DFT results

BeGeAs2 (I-42d, No. 122), (110)-oriented surface, 11.4 Å thick film by DFT-LDA (remark: doubtful: it includes the strain energy of another functional's geometry) → surface energy 1.11 J/m²
Ti4Ir2Co (R-3m), (10-11) surface, 10.9 Å film by DFT (PBEsol) → surface energy 2.32 J/m²
Cs3H2F (I4/mmm), (110) surface, 9.2 Å film by DFT (r2SCAN) → surface energy 0.12 J/m²
SrPdP (P6_3/mmc, No. 194), (11-20)-oriented surface, 4.1 Å thick film by BLYP (remark: doubtful: it includes the strain energy of another functional's geometry) → surface energy 0.70 J/m²
FeCo3 (I4/mmm, No. 139), (100)-oriented surface, 7.0 Å thick film by hybrid DFT (HSE06) (remark: doubtful: it includes the strain energy of another functional's geometry) → surface energy 1.89 J/m²
Ti2GaC (R-3m, No. 166), (11-20)-oriented surface, 6.1 Å thick film by MS1 (remark: doubtful: it includes the strain energy of another functional's geometry) → surface energy 2.54 J/m²
In2Ga3P5 (I-4m2, No. 119), (100)-oriented surface, 4.0 Å thick film by r²SCAN+SOC (remark: doubtful: it includes the strain energy of another functional's geometry) → surface energy 0.64 J/m²
RbAgO2 (C2/c), (100) surface, 9.8 Å film by r²SCAN+D3(BJ) → surface energy 0.58 J/m²
MgLaCuZn (F-43m, No. 216), (110)-oriented surface, 12.2 Å thick film by PET-MAD-S 1.6 (machine-learned potential) → surface energy 0.91 J/m²
Zr2Ni4GaSb (P-3m1, No. 164), (10-10)-oriented surface, 7.1 Å thick film by DFT (r2SCAN) → surface energy 2.26 J/m²
YAu2 (I4/mmm), (001) surface, 8.9 Å film by HSEsol (remark: doubtful: it includes the strain energy of another functional's geometry) → surface energy 1.59 J/m²
SrCaAg (C2/m), (110) surface, 12.1 Å film by TM (remark: doubtful: it includes the strain energy of another functional's geometry) → surface energy 0.72 J/m²
Mg4La2PtPd (Amm2), (010) surface, 6.4 Å film by r²SCAN+D3(BJ)+SOC (remark: doubtful: it includes the strain energy of another functional's geometry) → surface energy 1.20 J/m²
AuO (I4_1/a, No. 88), (110)-oriented surface, 7.2 Å thick film by PET-OMat-S (machine-learned potential) → surface energy 0.64 J/m²
potassium silver trifluoride (Pnma, No. 62), (100)-oriented surface, 12.3 Å thick film by DFT (r2SCAN) → surface energy 0.31 J/m²
TiFeP (P-62m, No. 189), (10-10)-oriented surface, 5.1 Å thick film by PET-OMat-S (machine-learned potential) → surface energy 2.35 J/m²